Calculated properties

Compound; Space group; System; Theory; Remark; Result
interstitial Pt in a-SiN:H with 20 at.% H; -; average of the lowest-energy sites of the cells; PBEsol on r2SCAN geometries; "not checked against measurements; the glass is a bond-switching model; charge or spin leaves the guest in some cells; an electronic state is unsure"; ε(0/+2) − E_v 0.39 eV
alpha-Al2O3; -; W incorporated on the Al sublattice (W_Al), N↑ − N↓ equivalent to 1 μB at q = +2 and 2 μB at q = +1; r2SCAN; "a lower state was found; this method missed its lab check"; "ε(+1/+2) − E_v 2.48 eV; E_c − ε(+1/+2) 4.67 eV"
low quartz (SiO2); -; Zr–O defect pair (Zr_Si–O_i), N↑ − N↓ equivalent to 2 μB at q = +2 and 1 μB at q = +1; DD-r2SCAN; it has rearranged away from the named sites; "ε(+1/+2) − E_v 2.55 eV; E_c − ε(+1/+2) 8.03 eV"
β-Ga2O3; C2/m, no. 12; Ca–vacancy defect pair (Ca_Ga–V_O), Ga site with 4 O neighbours at a mean 1.84 Å and O site with 3 Ga neighbours at a mean 1.91 Å, magnetic moment 2 μ_B at q = +3 and 1 μ_B at q = +2; HSE06; -; "ε(+2/+3) − E_v 0.31 eV; E_c − ε(+2/+3) 3.90 eV"
InGaZnO4; P2/m, no. 10; Ga–Zn defect pair (Ga_Zn–Zn_Ga), cation-ordered cell, M = 1 μB at charge +1, M = 0 μB at charge 0, metastable structure in charge state +1; HSE06; -; "ε(0/+1) − E_v 0.16 eV; donor ionization energy (0/+1) 2.86 eV"
4H-SiC; P63mc, no. 186; B–Mg defect pair (B_C–Mg_Si), lowest-energy configuration for each charge state; HSE06; "its two charges lie on unlike sites or axes; not checked against measurements"; "ε(-2/-1) − E_v 1.96 eV; rate of change with pressure of E_T − E_V for the (-1/-2) level 6 meV/GPa; rate of change with pressure of E_C − E_T for the (-1/-2) level -4 meV/GPa"
baddeleyite-type HfO2; -; K incorporated on the Hf sublattice (K_Hf); DD-RSH-CAM; -; ε(0/+1) − E_v 1.70 eV
diamond cubic Si; -; Ge–Te defect pair (Ge_Si–Te_Si), N↑ − N↓ equivalent to 0 μB at q = +2 and 1 μB at q = +1; DD-r2SCAN; -; "ε(+1/+2) − E_v 0.69 eV; E_c − ε(+1/+2) 0.46 eV"